(0001) TiPd3Cu2 surface [P-3m1], slab: large
functional: r²SCAN
adsorption energy of O by r2SCAN: 0.20 eV
adsorption energy of CO by r2SCAN: -1.27 eV
adsorption energy of O less that of CO by r2SCAN: 1.47 eV

(010) TaMn2Co3Sb3 surface [Imm2], slab: large
functional: r²SCAN
adsorption energy of O by r2SCAN: -0.82 eV